Calculated properties

Formula	Symmetry	Case	Functional	Result	lab value
Ca₃O₈V₂	C2/m, monoclinic	compare: elements	BEEF-vdW	BEEF-vdW formation energy -2.889 eV atom⁻¹; BEEF-vdW ensemble standard deviation of the formation energy 0.265 eV atom⁻¹	Ca3O8V2 (R3c): formation enthalpy = -3777.9 kJ/mol (298 K)
Ga₃LaPd₂	P6/mmm, hexagonal	compare: mixture	BEEF-vdW	BEEF-vdW formation energy -0.727 eV atom⁻¹; BEEF-vdW ensemble standard deviation of the formation energy 0.092 eV atom⁻¹; uncertainty in the energy above the competing-phase mixture 28 meV per atom; share of ensemble functionals that energetically favor it over the mixture of competing phases 29 %	-
O₄Y₂	C2/m, monoclinic	compare: mixture	BEEF-vdW	BEEF-vdW formation energy -3.012 eV atom⁻¹; BEEF-vdW ensemble standard deviation of the formation energy 0.313 eV atom⁻¹; uncertainty in the energy above the competing-phase mixture 46 meV per atom; share of ensemble functionals that energetically favor it over the mixture of competing phases 25 %	-
NiB	Cmcm	compare: mixture	BEEF-vdW	BEEF-vdW formation energy -0.210 eV atom⁻¹; BEEF-vdW ensemble standard deviation of the formation energy 0.100 eV atom⁻¹; uncertainty in the energy above the competing-phase mixture 21 meV per atom; share of ensemble functionals that energetically favor it over the mixture of competing phases 43 %	formation enthalpy = -46.4 kJ/mol (orthorhombic, 298 K)
Bi4Au3O12	Im-3	compare: mixture	BEEF-vdW	BEEF-vdW formation energy -0.681 eV atom⁻¹; BEEF-vdW ensemble standard deviation of the formation energy 0.180 eV atom⁻¹; uncertainty in the energy above the competing-phase mixture 18 meV per atom; share of ensemble functionals that energetically favor it over the mixture of competing phases 5 %	-
NaSnS2	R-3m	compare: mixture	BEEF-vdW	BEEF-vdW formation energy -0.726 eV atom⁻¹; BEEF-vdW ensemble standard deviation of the formation energy 0.107 eV atom⁻¹; uncertainty in the energy above the competing-phase mixture 12 meV per atom; share of ensemble functionals that energetically favor it over the mixture of competing phases 0.00 %	-